DFT results

At the r²SCAN+rVV10 level, the Mo monomer on W(110) with a quarter of the first-layer atoms replaced by Zn (remark: the added element's arrangement is assumed) shows a distance to the nearest W atom (at the easiest hop's saddle) of 2.31 Å, a height above the clean surface's outermost atom (at the easiest hop's saddle) of 1.61 Å, a Bader charge (at the easiest hop's saddle) of 0.05 e and a magnitude of its Hirshfeld spin moment (at the easiest hop's saddle) of 1.29 μB.